DFT results

compound	system	functional	remark	log10 of the reverse rate constant in s⁻¹ at 300 °C, per site at unit coverages
reaction of adsorbed HCOOH with adsorbed Cl to give adsorbed HCOO and adsorbed HCl on Mo(321) pre-covered with 7.2 Cl atoms per nm²	in-plane cell area 1.11 nm²	harmonic transition-state theory on r2SCAN+rVV10//rev-vdW-DF2	the same calculation in rev-vdW-DF2 missed its lab check on clean surfaces' barriers; the barrier may be too high, as the path starts above the reactants' lowest state; the layer rearranges into a higher form than its reference, and a lower one may exist	6.8